When Rb2Te5 (space group C2/m) (at 300 K) is calculated with r2SCAN+rVV10, the 100 × F_cubic/F_harmonic at classical thermal displacements is 27, the Γ_4ph as a percentage of Γ_total for heat-carrying phonons is 13 and the percentage contribution of tunneling to thermal conductivity is 13. When V2Y2O7 (space group No. 2) (temp. 600 K) is calculated with r2SCAN+U, the 100 × F_cubic/F_harmonic at classical thermal displacements is 23, the Γ_4ph as a percentage of Γ_total for heat-carrying phonons is 12 and the percentage contribution of tunneling to thermal conductivity is 18. We ran r2SCAN+rVV10 on ordered Hg0.5Zn0.5Te (space group No. 31) (temp. 300 K) and found that its 100 × F_cubic/F_harmonic at classical thermal displacements is 25, its Γ_4ph as a percentage of Γ_total for heat-carrying phonons is 36 and its percentage contribution of tunneling to thermal conductivity is 7. When Sc5RbTe8 (space group No. 12) (temp. 300 K) is calculated with r2SCAN+rVV10, the 100 × F_cubic/F_harmonic at classical thermal displacements is 20, the Γ_4ph as a percentage of Γ_total for heat-carrying phonons is 19 and the percentage contribution of tunneling to thermal conductivity is 13. We ran r2SCAN+U on Ni2ZnO4 (space group No. 88) (temp. 300 K) and found that its 100 × F_cubic/F_harmonic at classical thermal displacements is 16, its Γ_4ph as a percentage of Γ_total for heat-carrying phonons is 3 and its percentage contribution of tunneling to thermal conductivity is 2. When CrLaBaO4 (space group No. 107) (temp. 300 K) is calculated with r2SCAN+U, the 100 × F_cubic/F_harmonic at classical thermal displacements is 13, the Γ_4ph as a percentage of Γ_total for heat-carrying phonons is 16 and the percentage contribution of tunneling to thermal conductivity is 8. We ran DFT (r2SCAN) on Al3Mn2 (space group No. 213) (temp. 600 K) and found that its 100 × F_cubic/F_harmonic at classical thermal displacements is 22, its Γ_4ph as a percentage of Γ_total for heat-carrying phonons is 6 and its percentage contribution of tunneling to thermal conductivity is 20. When Ti2CeO6 (space group No. 15) (temp. 300 K) is calculated with DFT (r2SCAN), the 100 × F_cubic/F_harmonic at classical thermal displacements is 14, the Γ_4ph as a percentage of Γ_total for heat-carrying phonons is 8 and the percentage contribution of tunneling to thermal conductivity is 22. We ran DFT (r2SCAN) on Ca2MnN3 (space group P-1) (at 600 K) and found that its 100 × F_cubic/F_harmonic at classical thermal displacements is 21, its Γ_4ph as a percentage of Γ_total for heat-carrying phonons is 18 and its percentage contribution of tunneling to thermal conductivity is 25. When VFeSe2 (space group No. 115) (temp. 300 K) is calculated with r2SCAN+rVV10, the 100 × F_cubic/F_harmonic at classical thermal displacements is 18, the Γ_4ph as a percentage of Γ_total for heat-carrying phonons is 6 and the percentage contribution of tunneling to thermal conductivity is 1. When Ga2SrTe2Se2 (space group No. 66) (temp. 600 K) is calculated with r2SCAN+rVV10, the 100 × F_cubic/F_harmonic at classical thermal displacements is 27, the Γ_4ph as a percentage of Γ_total for heat-carrying phonons is 16 and the percentage contribution of tunneling to thermal conductivity is 16. We ran DFT (r2SCAN) on α-strontium metatantalate (temp. 600 K) and found that its 100 × F_cubic/F_harmonic at classical thermal displacements is 20, its Γ_4ph as a percentage of Γ_total for heat-carrying phonons is 10 and its percentage contribution of tunneling to thermal conductivity is 27. When zircon-type ytterbium orthovanadate (temp. 300 K) is calculated with DFT (r2SCAN), the 100 × F_cubic/F_harmonic at classical thermal displacements is 14, the Γ_4ph as a percentage of Γ_total for heat-carrying phonons is 13 and the percentage contribution of tunneling to thermal conductivity is 8. When ZnAg2GeS4 (space group No. 31) (temp. 300 K) is calculated with DFT (r2SCAN), the 100 × F_cubic/F_harmonic at classical thermal displacements is 22, the Γ_4ph as a percentage of Γ_total for heat-carrying phonons is 24 and the percentage contribution of tunneling to thermal conductivity is 11. When MnBa2As2 (space group No. 72) (temp. 600 K) is calculated with r2SCAN+rVV10, the 100 × F_cubic/F_harmonic at classical thermal displacements is 27, the Γ_4ph as a percentage of Γ_total for heat-carrying phonons is 11 and the percentage contribution of tunneling to thermal conductivity is 15. When A15 SnMo3 (space group No. 223) (temp. 600 K) is calculated with DFT (r2SCAN), the 100 × F_cubic/F_harmonic at classical thermal displacements is 16, the Γ_4ph as a percentage of Γ_total for heat-carrying phonons is 7 and the percentage contribution of tunneling to thermal conductivity is 4.